bare Si(001)-(2×1) surface, biaxial strain +3.0%, neutral Bi atom on Si's site, 2.51 nm² cell by r²SCAN+rVV10 (remark: a bare dimer is flat rather than buckled in some state; on this stretched face a flat dimer may be lower; the reference has a trapped carrier, so it depends on that one's depth) → mean length of the Bi atom's bonds to the host (in the second atomic layer) 2.71 Å, mean length of the Bi atom's bonds to the host (in the third atomic layer (between the dimer rows)) 2.70 Å, mean length of the Bi atom's bonds to the host (in the fourth atomic layer (between the dimer rows)) 2.69 Å, mean length of the Bi atom's bonds to the host (in the sixth atomic layer) 2.65 Å, mean length of the Bi atom's bonds to the host (in the ninth atomic layer) 2.65 Å